Calculated properties

HSE06 ΔSCF on r2SCAN+rVV10 geometries run on a-Al2O3 (7.2 OH/nm²), O atom (bonded to C and Si; one of 2 alike) of intact adsorbed (3-aminopropyl)triethoxysilane, coverage 0.45 × 10¹⁴ cm⁻² (remark: not checked against measurements; one small patch, and a learned potential made the glass; the surface is metastable, as it has a lower form) finished: core-level O 1s binding-energy shift (relative to O bonded to C and Si in gaseous APTES) = 0.01 eV
binary-encounter-Bethe (BEB) theory on G0W0 levels//ωB97X-D3(BJ) run on gaseous RuS, name: ruthenium monosulfide (remark: not checked against measurements) finished: total electron-impact ionization cross section at 10 eV = 0.787 Å², total electron-impact ionization cross section at 12 eV = 2.11 Å², total electron-impact ionization cross section at 15 eV = 4.14 Å², total electron-impact ionization cross section at 20 eV = 6.63 Å², total electron-impact ionization cross section at 30 eV = 9.54 Å², total electron-impact ionization cross section at 50 eV = 11.3 Å²
r2SCAN run on interstitial O defect in the near-interface region of a SiO2/4H-SiC(11-20) stack, on the a-SiO2 side, 1.0 Å from interface 2, bonds to Si: 2 at charge +2, 2 at charge -2 (remark: one site in one model; its rebonding leaves an atom further out short of a bond; the same calculation in HSE06 missed its lab check) finished: 0/-2 CTL referenced to the 4H-SiC VBM = 1.96 eV
HSE06 run on interstitial C near the interface of Al2O3 on 4H-SiC(0001), 1.1 Å into the amorphous Al2O3 from interface 1, the Si face, (0001), of 4H-SiC against Al2O3, bonded to 1 Al + 2 O at charge +2, bonded to 3 Al + 1 O at charge -2 (remark: one site in one model; a metastable level; includes a wider rearrangement of the stack; its depth differs with its charge; this method missed its lab check) finished: 0/-1 CTL referenced to the 4H-SiC VBM = 2.66 eV, 0/-1 defect level measured down from the conduction-band bottom of 4H-SiC = 0.48 eV, trap energy ET − EV for the 0/-1 transition, with respect to the a-Al2O3 valence band = 4.37 eV, trap depth below the conduction band of amorphous Al2O3, 0/-1 transition = 1.07 eV
RPBE//rev-vdW-DF2 run on iPr-amd adsorbed on Al-terminated Ni2Al3(10-11), iPr-amd: N,N'-diisopropylacetamidinate (remark: the same calculation in rev-vdW-DF2 missed its lab check) finished: formation energy (gas-phase references: CH4, NH3, H2) = 7.21 eV
PBEsol ΔSCF on r2SCAN+rVV10 geometries run on α-cristobalite SiO2(101) with 4.9 OCH3 per nm², Cl atom (bonded to Hf; one of 4 alike) of intact adsorbed HfCl4, coverage 0.61 per nm² (remark: not checked against measurements) finished: Cl 2p3/2 core-electron binding energy shift (ΔCEBE) relative to Cl bound to Hf in an isolated HfCl4 molecule = -3.09 eV
LAK on r2SCAN geometries run on amorphous oxide with a metal composition of In:Ga:Zn = 1:4:1, Ga atom (bonded to 5 O; 3.11 Å from the defect) at interstitial H (charge +1; as a hydroxyl; nearest metals Ga at 2.5 Å, Ga at 2.6 Å, Ga at 2.6 Å, Ga at 3.1 Å and Ga at 3.2 Å) (remark: such values missed their lab check; a learned potential made the glass; the sign means little, as η is near 1) finished: ⁷¹Ga C_Q = 10.7 MHz
r2SCAN run on Cu in Fm-3m, ordered alloy with Li on 1 of 16 Cu sites, neutral Cu15Li cell of symmetry Im-3m, in tension along [110], other stresses relaxed finished: relative change in volume ΔV/V0 under 8.8% tensile strain = 1.6 %, relative change in volume ΔV/V0 under 10% tensile strain = 1.5 %
HSE06 run on zinc-blende SiGe in F-43m, P on Ge's site next to P on Si's site, an ordered alloy, charge +1, spin 1/2, about C3v symmetry, nucleus: Ge with 4 Si at 2.40 Å, 5.98 Å from the atom with the most spin, mean of 3 alike (remark: the isotropic part lacks core polarization) finished: isotropic ⁷³Ge hyperfine constant = -7.97 MHz, b(⁷³Ge) (hyperfine tensor with A∥ = a + 2b) = -0.51 MHz
HSE06 ΔSCF on r2SCAN geometries run on amorphous oxide of In and Zn in the atomic ratio 1:3, Zn atom (neighbours O at 1.95, 1.97 and 1.97 Å; H at 1.70 Å; nearest metal Zn at 2.66 Å; 1.7 Å from the defect) at an O vacancy with one H 2.4 Å away (charge -1; as H on metal; the missing O was bonded to 1 In and 3 Zn; the metals nearest to the vacant site are In at 1.7 Å, Zn at 1.8 Å, Zn at 2.0 Å, Zn at 2.3 Å and In at 3.3 Å) (remark: not checked against measurements; a learned potential made the glass; it may ionize in a larger cell; metals trap two of the electrons, and in HSE06 such forms are almost never as stable as charge +1; without the cell's charged background, about 0.2 eV higher per unit of positive charge) finished: EB(Zn 2p) − ⟨EB(Zn 2p, defect-free film)⟩ = -0.38 eV
r2SCAN+rVV10 on rescaled r2SCAN geometries run on RhSi in Pnma, S trapped at a vacancy of Si (remark: not checked against measurements) finished: log₁₀ cv for 50% S trapping at 100 °C (cv in vacancies per host atom) = -76.0, log₁₀ cv for 50% S trapping at 400 °C (cv in vacancies per host atom) = -42.5, log₁₀ cv for 50% S trapping at 800 °C (cv in vacancies per host atom) = -27.0
transition-state theory with Eckart tunneling on ωB97M-V//ωB97X-D3(BJ) run on gas-phase reaction MoH2Cp2 + Si(OH)(CH3)(OSiH3)2 → MoH(OSi(CH3)(OSiH3)2)Cp2 + H2, second reactant: a molecular model of a silanol beside a methyl; surface modeled: a low-k organosilicate (remark: not checked against measurements) finished: log10 of the bimolecular rate constant in cm³/(molecule·s) at 100 °C (high-pressure limit) = -39.4, log10 of the bimolecular rate constant in cm³/(molecule·s) at 200 °C (high-pressure limit) = -34.6, log10 of the bimolecular rate constant in cm³/(molecule·s) at 300 °C (high-pressure limit) = -31.4, log10 of the bimolecular rate constant in cm³/(molecule·s) at 400 °C (high-pressure limit) = -29.1
rev-vdW-DF2 run on BH3 adsorbed on Rh(111) precovered with 2.5 Me-amd per nm², 1.57 nm² cell, Me-amd: N,N'-dimethylacetamidinate finished: net QTAIM charge on the adsorbate = -0.16 e, adsorption-induced work function change = 0.01 eV, largest harmonic frequency of the adsorbed species = 1969 cm⁻¹
RPBE//r2SCAN+rVV10 run on GaF3(01-12) at its fivefold site, reaction Ga(CF3COO)2* + F* → Ga vacancy + GaF(CF3COO)2(g) at a top Ga atom (originally bonded to 5 F), 2.01 nm² cell (remark: not checked against measurements; a state may be metastable) finished: energy change on desorption of the etch product = 1.50 eV
PBEsol run on orthorhombic antipolar ZrO2 (space group No. 61, Pbca) containing barium on 6.25% of its cation sites and charge-balancing oxygen vacancies on 3.12% of its O sites, 0% biaxial strain relative to the polar phase's (001) plane, lowest-energy orientation for this phase, one Zr30Ba2O62 SQS cell (remark: not checked against measurements) finished: minimum pseudocubic lattice parameter = 5.049 Å, intermediate pseudocubic lattice constant = 5.132 Å, pseudocubic long-axis length = 5.299 Å
r2SCAN+rVV10 run on B substituting for Zn at the 180° domain wall on (21-30) in wurtzite ZnO, IDB*-type boundary kinked every 2½ cells, advancing by displacement of its kinks, defect in the +1 charge state, 89 Å² of wall per defect finished: d_min(B) at the lowest-energy domain-wall site = 1.51 Å, QB(B), lowest-energy site at the wall = 2.42 e, shortest B bond length in the preferred domain = 1.52 Å, Bader charge of B in its preferred domain = 2.41 e
PBEsol run on 4H-SiC, substitutional Mn impurity at the Si site, quasicubic silicon position in the 4H lattice, net charge -1, spin magnetic moment 4 μB (remark: its small supercell probably lowers the symmetry; rough, as its electronic state depends on the k-points; rough, as an atom is too loosely held to be harmonic; sensitive to a small gap between the defect's levels) finished: on-site force constant of Mn along the softest direction = 10.2 eV/Å², middle eigenvalue of the on-site force-constant matrix of Mn = 18.9 eV/Å², on-site force constant of Mn along the stiffest direction = 19.6 eV/Å²
ωB97X-D3(BJ) run on gaseous Pt(OH)(Me-amd)⁻, doublet, rearranged, anion of: (N,N'-dimethylacetamidinato)(hydroxo)platinum finished: Hirshfeld partial charge on platinum = -0.05 e, Hirshfeld spin population ρ_spin(Pt) = 0.71
r2SCAN with half a core hole run on amorphous oxide of Ga and Zn in the atomic ratio 5:1, O atom (neighbours Ga at 1.77 Å (which has 4 O), Ga at 1.79 Å (5 O)), no defects, quench #1, broadening = 1 eV, energy calibrated to expt. ZnO peak (remark: not checked against measurements; a learned potential made the glass) finished: O K-edge XAS peak cross-section (1st of 2 peaks) = 0.90 Mb, O K-edge absorption cross section at the 2nd of 2 peaks = 0.95 Mb
RPBE ΔSCF on r2SCAN+rVV10 geometries run on adsorbate-free W(110), C atom (bonded to H and 2 C, and to W of the surface; C-C 1.49 to 1.50 Å, C-surface W 2.36 Å) of intact adsorbed RuCp2, coverage 0.88 × 10¹⁴ cm⁻² (remark: its lab check passed, but had no case like this; partly dissociated, with a bond stretched by over 18%) finished: C 1s core-level binding energy (CLBE, Fermi-level reference, aligned to one measured peak) = 284.32 eV
HSE06 on r2SCAN geometries run on amorphous oxide with a metal composition of In:Ga:Zn = 2:1:1, Ga atom (bonded to 4 O at 1.86 to 1.92 Å), pristine, quenched model 8 (remark: such values missed their lab check; a learned potential made the glass) finished: ⁷¹Ga C_Q = 15.4 MHz
HSE06 run on inverse spinel SnZn2O4 in P4122, No. 91, substitutional Sc impurity at the Sn site (remark: less sure for a partly filled d or f shell; the host's gap may be too narrow; not checked against measurements) finished: ε(+1/−1) − Ev = 0.91 eV, Ec − ε(+1/−1) = 2.41 eV
TASK on r2SCAN geometries run on CdTe (F-43m) with I replacing 3.12% of the Te atoms (4.5×10²⁰ cm⁻³), periodically arranged neutral impurities, cell dimensions from r2SCAN+rVV10 for the undoped crystal, no spin-orbit interaction (remark: the same calculation in HSE06 missed its lab check) finished: calculated band gap change of the undoped host at the same electron concentration in a jellium background = -0.032 eV
PBEsol run on 4-atom tungsten cluster supported on bare β-Si3N4(0001), most stable structure located, not reacted with the substrate (remark: the same calculation in r2SCAN+rVV10 missed its lab check; the intact adatom is only metastable; the surface is metastable, as it has a lower form) finished: Eb/n relative to isolated adatoms (positive = attractive) = 0.05 eV, energy cost of splitting off one atom as an isolated adatom = -0.37 eV